Calculated properties

With DFT-r2SCAN, we obtain for (21-31) twin in hcp Ru doped with Ta at the boundary (X_Ru substitutional at the GB, distance to GB plane 2.2 Å, one X atom per 0.93 nm²) (remark: this method missed its lab check) an E_seg relative to a substitutional site in bulk Ru (negative if bound) of -0.41 eV.